{"compound": "[WF₅(H₂O)]⁻ anion in water", "system": "octahedral, spin multiplicity 3", "method": "ωB97M-V/SMD//B3LYP-D4 with no outer waters", "intrinsic atomic orbital (IAO) charge of the W atom [e]": 1.93, "mean IAO charge of the coordinated fluorine atoms [e]": -0.62, "net IAO charge on the coordinated water molecule [e]": 0.19, "IAO charge on the most positive H [e]": 0.445, "W spin population": 1.78}